Calculated properties

crystal  symmetry  case  theory  remark  result
HfSbSe4  C2/m, No. 12  neutral Sb on the Hf site, 36-atom cell, from the pure elements  rVV10  -  formation energy 3.47 eV
VPt4  C2/m  -  SG4  -  density of states within about 0.4 eV of the Fermi level 1.148 states/eV per atom
Sr5Sn3  Fmmm  As substituting for Sn (8-fold site), 1 in 12  DFT (r2SCAN)  -  substitution energy -0.74 eV
AlGeO3  P-31m  -  vdW-DF  doubtful: it includes the strain energy of another functional's geometry  formation energy -2.23 eV/atom
La6In2Sb  P-62m  (10-10) surface, 15.1 Å film  DFT (PBEsol)  -  density of states within about 0.2 eV of the Fermi level 1.593 states/eV per atom
cotunnite-type calcium hydride  -  -  HSE06+BSE  -  binding energy of the lowest direct exciton 0.666 eV; energy of the lowest bright exciton 4.126 eV; refractive index at 589 nm with excitons 2.384
BaPd4SnP2  P4/mmm, No. 123  neutral P vacancy, 32-atom cell  DFT (r2SCAN)  -  mean outward shift of the defect site's first shell of neighbours -0.052 Å; largest shift of a host atom 0.089 Å
YZrBi  I4/mmm  -  DFT (r2SCAN)  -  density of states within about 0.2 eV of the Fermi level 0.974 states/eV per atom
Ti2NbC2N  I4mm  -  optB88-vdW  -  density of states within about 0.2 eV of the Fermi level 0.362 states/eV per atom
HfIr6Si4  P-6m2, No. 187  neutral Hf on the Ir site (12-fold site), 33-atom cell, from the pure elements  r2SCAN-L  doubtful: it includes the strain energy of another functional's geometry  formation energy 1.79 eV
Mn2IrAl  F-43m  (110) surface, 8.3 Å film  SCAN+rVV10  doubtful: it includes the strain energy of another functional's geometry  surface energy 2.02 J/m2
SnPtS3Te  P3m1, No. 156  -  r2SCAN+rVV10  -  density of states within about 0.4 eV of the Fermi level 0.237 states/eV per atom
CdFe2O4  I41/amd  -  DFT (PBEsol)  -  largest spin moment on one atom 3.584 μB
Sc2Ti2Ni7Pd5  I-42m, No. 121  -  vdW-DF3-opt1  -  theoretical band gap 0.00 eV
Pb4CdTe5  C2/m, No. 12  -  r2SCAN+SOC  doubtful: it includes the strain energy of another functional's geometry  formation energy -0.41 eV/atom
Nb3Ni  Pm-3n, No. 223  Ni-site Co, 1 in 8  r2SCAN-L  -  density of states within about 0.4 eV of the Fermi level 1.129 states/eV per atom
ZrTaRu  -  thin (110)-oriented layer, about 11 Å thick, with Rh for the outermost Ru  hybrid DFT (HSE06)  -  theoretical band gap 0.00 eV
Cs2Fe2I5Br  Cm  -  SCAN+rVV10  -  theoretical band gap 0.68 eV
Ti5In2Bi  I4/mmm, No. 139  In-site Tl, 1 in 8  TASK  -  density of states within about 0.4 eV of the Fermi level 0.746 states/eV per atom
NiAs-type aluminum arsenide  -  -  DFT (r2SCAN)  -  density of states within about 0.4 eV of the Fermi level 0.185 states/eV per atom
Ca2LaYGa4Si3Ge  Cm, No. 8  -  hybrid DFT (HSE06)  -  theoretical band gap 0.00 eV
ScFeAl2  P4/mmm, No. 123  (110)-oriented surface, 4.1 Å film  r2SCAN+rVV10  doubtful  spin polarisation near the Fermi level -24.42 %
RhNi2Te6  P-31m  (11-20) surface, 6.7 Å film  hybrid DFT (HSE06)  doubtful: it includes the strain energy of another functional's geometry  surface energy 0.56 J/m2
CsRbTlBi  Imm2, No. 44  -  HISS  doubtful: the gap is so narrow that the bands may be inverted  electron effective mass 0.56 m_e